{"formula": "the gas-phase dissociative ionization e⁻ + SiH(NMe2)3 → SiH(NMe2)2⁺ + NMe2 + 2 e⁻", "xc": "B2GP-PLYP-D3(BJ)//ωB97X-D3(BJ)", "remark": "not checked against measurements", "thermochemical reaction threshold ΔE(0 K) [eV]": 9.44}
{"formula": "cyclo[CCHCHCH(O)CHCH]* → cyclo[CCCHCH(O)CHCH]* + H* on Mo(110)", "xc": "rev-vdW-DF2", "d(C–H) at the transition state for the bond being cleaved [angstrom]": 1.50, "modulus of the imaginary harmonic frequency of the transition structure on a rigid slab [1/cm]": 993, "net Bader charge of the adsorbate at the transition state [e]": -2.12, "ZPE correction to the forward barrier [eV]": -0.12}
{"formula": "P impurity at the (21-31) twin boundary of hcp Ru", "case": "lowest-energy site, one solute atom per 0.93 nm²", "xc": "r²SCAN", "shortest P-Ru distance from the solute [angstrom]": 2.19, "Bader charge of the P solute [e]": -0.13, "P solute Voronoi volume [Å³]": 11.7}
{"formula": "a-InGaO (In:Ga = 1:1)", "case": "O atom (neighbours Ga at 1.89 Å (which has 5 O), In at 2.13 Å (5 O), In at 2.14 Å (6 O)), defect-free, melt-quenched sample 4, broadened by 1 eV, energy scale aligned to the experimental peak of ZnO", "xc": "LAK with a full core hole on r2SCAN geometries", "remark": "not checked against measurements; a learned potential made the glass", "oxygen K-edge photoabsorption cross section at peak 1 of 3 [Mb]": 1.01, "σ_peak (O K-edge, 2nd of 3 peaks) [Mb]": 0.71, "oxygen K-edge X-ray absorption cross section at peak 3 of 3 [Mb]": 0.57}
{"formula": "CH2C(O)CC(CH)O(a) → CH2C(O)CCO(a) + CH(a) on the iridium (211) surface", "xc": "optB88-vdW//rev-vdW-DF2", "remark": "the same calculation in rev-vdW-DF2 missed its lab check", "energy barrier for the surface reaction from the adsorbed initial state [eV]": 1.35}
{"formula": "SiMeCl3 adsorbed on hydroxylated anatase TiO2(001), with 4.7 terminal OH per nm²", "case": "intact molecule, surface coverage 0.78 nm^-2", "xc": "r2SCAN+rVV10", "remark": "the real surface's reconstruction is left out", "surface deformation energy [eV]": 2.26, "adsorbate deformation energy [eV]": 2.91, "interaction energy of adsorbate and substrate frozen in their adsorbed geometries [eV]": -5.99, "non-local van der Waals contribution to the adsorption energy [eV]": -0.55}
{"formula": "F on O's site in amorphous InGaZnO4 of low density (4.75 g/cm³)", "case": "Fermi level at the conduction band minimum, against ½F2 and ½O2", "xc": "HSE06 (relaxed in HSE06)", "remark": "a learned potential made the glass; not checked against measurements; some of its traps are shallow in r2SCAN, and may ionise in a larger cell", "SD of E_form over sites (charge state -1) [eV]": 0.53}
{"formula": "PdAsSe", "sg": "P213", "case": "r2SCAN structure", "xc": "r²SCAN", "ρλ at constant λ [×10⁻¹⁶ Ω m²]": 17.5}
{"formula": "hydroxylated α-Al2O3(0001), with 15.3 bridging OH per nm²", "case": "surface O atom (bonded to H and Al, and to Ge of the adsorbate; donating an H bond to O; 0.2 Å above the adsorbate-free surface's top heavy atom) beside intact adsorbed GeF4, coverage 0.73 per nm²", "xc": "r2SCAN on r2SCAN+rVV10 geometries", "Bader atomic charge q(O) in the electronic ground state [e]": -1.42, "q_Bader(O) with the core hole (hole charge included) [e]": -0.88}
{"formula": "Cu", "sg": "Fm-3m", "case": "Ru-Cl pair (Ru on Cu's site and Cl on Cu's site), 108-site supercell, 4.49 Å apart, on lattice sites 4.37 Å apart, sharing 2 host neighbours", "xc": "RPBE on rescaled r2SCAN geometries", "remark": "the same calculation in r2SCAN missed its lab check on indium's pairs in Cu and Ag; the interaction reaches far, so further shells and periodic images may matter", "Eb (positive if bound) [eV]": 0.070}
{"formula": "NbCl5/hydroxylated m-HfO2(-111), OH density 2.3 nm⁻² terminal and 2.3 nm⁻² bridging", "case": "intact molecule, surface coverage 0.76 nm^-2", "xc": "r2SCAN+rVV10", "remark": "not checked against measurements; a bond of the surface opens", "ΔE_ads (negative means binding) [eV]": -2.92}
{"formula": "Pca2₁ ZrO2 with 3.12% Mg on cation sites, compensated by vacancies on 1.56% of O sites", "case": "ε_biax = +1%, (001) film, one Zr31MgO63 SQS, monodomain, axes: 1 long, 3 along P (P = 0 in fluorite)", "xc": "r²SCAN", "remark": "not checked against measurements", "stiffness matrix element C11 [GPa]": 278, "stiffness matrix element C22 [GPa]": 361, "stiffness matrix element C33 [GPa]": 361, "stiffness matrix element C23 [GPa]": 113, "stiffness matrix element C13 [GPa]": 79, "stiffness matrix element C12 [GPa]": 94}